Calculated properties

Compound; Symmetry; Method; Compression modulus [GPa]
CdO6TeZr; P312, No. 149; r²SCAN; 120
europium hafnium zirconium nitride EuHfZr2N4; R3m, No. 160; r²SCAN; 213
aluminum chromium oxide Al2CrO6; R3m, No. 160; r²SCAN; 119
NaBi2InO6; P3; r²SCAN; 104
Zn2(NH2)F3; C2; r2SCAN+rVV10; 53